Simulation summary

r²SCAN+rVV10 run on PtRb2As2 (space group Cmcm) finished: heat of formation = -0.60 eV per atom
r²SCAN+rVV10 run on SnAg4Se5 (space group P-1) finished: heat of formation = -0.16 eV per atom
HSE06 run on SnInBaH (space group P3m1) finished: heat of formation = -0.54 eV per atom
r²SCANh run on Rb4BiInI10O30 (space group C2), spin-restricted finished: heat of formation = -0.71 eV per atom